First-principles data

Au2Ca2GaMg3 (Cm, no. 8) by vdW-DF-cx → density of electronic states g(E) within roughly 0.4 eV on either side of the Fermi level 0.476 states/eV per atom
C54 Al2Ru, Cl substitutional on Ru, 1 out of 8 by r2SCAN → unit-cell edge length a 4.735 Å, length of lattice vector b 8.058 Å, unit-cell parameter c 9.004 Å, average distance from the dopant site to its 10 nearest neighbors 2.771 Å, relative variation of the volume per atom 4.134 %
C4MoW3 (Imm2, no. 44), (100)-oriented surface, d_slab = 4.3 Å by r2SCAN → surface energy γ 4.0 J m-2
hexagonal B2Mg, (10-11)-oriented surface, d_slab = 12.7 Å by r2SCAN+rVV10 → density of electronic states g(E) within roughly 0.2 eV on either side of the Fermi level 0.224 states/eV per atom
Ba2AuP, (110) film, about 8 Å thick (on the ordered crystal's own axes), with Sb for the outermost P by TASK → CBM depth below vacuum 2.0 eV
BiLu2O2, (101) thin film, about 7 Å thick, orientation given in the ordered crystal's axes, with lanthanum in place of the outermost lutetium by PBEsol → density of electronic states g(E) within roughly 0.2 eV on either side of the Fermi level 0.250 states/eV per atom
BiInRh (F-43m, no. 216), (110)-oriented surface, d_slab = 20.5 Å by SG4 → density of electronic states g(E) within roughly 0.2 eV on either side of the Fermi level 0.495 states/eV per atom
NiSi2TiV2 (R-3m, no. 166), neutral vacant Ti site, calculated in a cell of 24 atoms by r2SCAN → average outward displacement of the defect's nearest neighbors -0.036 Å, largest host-atom relaxation distance 0.067 Å
La8As4PSe3 (R-3m), Y substituting for La (next to 3 As and 3 Se), 1 in 16 by AM05 → density of electronic states g(E) within roughly 0.4 eV on either side of the Fermi level 0.353 states/eV per atom
AlGa4Ni5 (P4/mmm, no. 123), (110)-oriented surface, d_slab = 6.1 Å by LDA → E_vac − EF 4.9 eV
Al3Mg3Zn (P63/m, no. 176), (10-10)-oriented surface, d_slab = 13.7 Å by vdW-DF2 → density of electronic states g(E) within roughly 0.2 eV on either side of the Fermi level 0.383 states/eV per atom
CdK2O4Pb (P2/m, no. 10), neutral Pb-on-Cd antisite defect, calculated in a cell of 32 atoms by B3LYP → theoretical ε(lowest unoccupied) − ε(highest occupied) 1.580 eV
AuBa2Sr6 (Fm-3m, no. 225) by PET-OMat-S (machine-learned potential) → VRH shear modulus G 5.88 GPa, VRH Young's modulus 15.19 GPa, elastic constant C11 18.53 GPa, elastic constant C12 8.98 GPa, elastic constant C44 6.75 GPa, polycrystalline Poisson's ratio ν (Hill average) 0.292
HfTaNb2S8, Se substituting for S (next to 2 Nb and 1 Ta) in a sheet, 1 in 24 by HSE06 → E_vac − EF 5.6 eV
LaZrSi (P4/nmm), (100) surface, 6.4 Å film by r2SCAN → average nearest-neighbor distance 2.891 Å, height difference between the highest and lowest nuclei in the film 4.323 Å, minimum interatomic distance 2.724 Å
Ni2S3Se, 2D sheet by HSE06 → unit-cell edge length a 6.663 Å, thickness d from the bottommost to the topmost atom 2.712 Å